DFT results

According to r2SCAN, AlGeP (P3m1, no. 156) has a formation energy of -0.4 eV/atom.
According to RPA@r²SCAN, Ta2TiSi2C5 (P3m1, no. 156) has a formation energy of -0.1 eV/atom.
According to LDA, MoW2TaP4 (Amm2, no. 38) has a formation energy of -0.7 eV/atom.
At the HSE06 level, YCu5Te (P4/mmm) shows a formation energy of 0.1 eV/atom.
According to PBEsol, ordered MgS0.8Te0.2 (I-4m2, no. 119) has a formation energy of -1.3 eV/atom.
At the PBEsol level, Al2Ga2N3Sb (Cmm2, no. 35) shows a formation energy of -0.3 eV/atom.
At the LDA level, TiBe5 (P6/mmm, no. 191) shows a formation energy of -0.2 eV/atom.
According to rVV10, Sb4Se3 (Pnma, no. 62) has a formation energy of -0.1 eV/atom.
At the r2SCAN level, TlBiSe2 (R3m) shows a formation energy of -0.5 eV/atom.
At the MACE-MPA-0 (machine-learned potential) level, InZn3AgSe5 (P1, no. 1) shows a formation energy of -0.6 eV/atom.
According to vdW-DF, InAg4La (F-43m, no. 216) (remark: doubtful: it includes the strain energy of another functional's geometry) has a formation energy of -0.2 eV/atom.
At the HSE06 level, B5N2SbPAs (Cm, no. 8) shows a formation energy of 0.1 eV/atom.